| Crystal | System | Method | Remark | Isotropic HFCC of gold-197 [MHz] | Gold-197 anisotropic hf parameter b (A∥ = a + 2b) [MHz] |
|---|---|---|---|---|---|
| diamond cubic Si | Li interstitial defect paired with an Au substitutional, charge +1, spin 3/2, about C3v symmetry, nucleus: Au with 4 Si at 2.42 to 2.47 Å and 1 Li at 2.47 Å, part of the defect and with the most spin | PBEsol on HSE06 geometries | transition-metal guests' couplings missed their lab check; the ground state is unsure; the orbital term is left out, and may be large | -7.45 | 0.03 |